DFT results

Q: What does GGA-PBEsol give for MnFe5Ni (R3m) (remark: doubtful)?
A: The formation energy is 0.04 eV per atom.

Q: What does MGGAC give for MgSnCl6 (P312) (remark: doubtful)?
A: The hole mass (harmonic mean over directions) is 1.302 m_e.

Task: estimate the HSE06 result for Mn2Ag2AsS6 (C2/m) (C2/m order with 56% unlike pairs).
Answer: density of states within about 0.4 eV of the Fermi level 0.200 states/eV per atom and spin polarisation near the Fermi level 97.00 %

Q: What does GGA-PBEsol give for VCuO2 (P63/mmc)?
A: The density of states within about 0.2 eV of the Fermi level is 0.520 states/eV per atom, the spin polarisation near the Fermi level is 9.35 % and the largest spin moment on one atom is 0.218 μB.

Q: What does r²SCAN give for SnTe2 (tin ditelluride) (Pa-3) (ε_biax = -1.5% in the (111) plane)?
A: The volume is 36.4 Å³ per atom.

Task: estimate the r²SCAN result for W5Rh (P4/mmm).
Answer: density 18.07 g/cm³, mean distance to the nearest neighbour 2.716 Å, lattice constant a 3.175 Å, lattice constant c 9.319 Å and mean distance from the W site to its first shell of neighbours 2.849 Å

Q: What does r²SCAN give for Cs2ScAlF4Cl4 (I4/mmm)?
A: The calculated band gap is 4.84 eV.

Q: What does HSE06 give for RbAu2PSe4 (I222) (ε_biax = +1.5% in the (001) plane)?
A: The strain normal to the (001) plane is -1.116 %.